Simulation summary

WC predicts that a (112̄0)-oriented BaSrPd₂P₂ surface [P3̄m1, trigonal] (8.3 Å film) (remark: doubtful: it includes the strain energy of another functional's geometry) has an E_surf of 1.1 J/m2.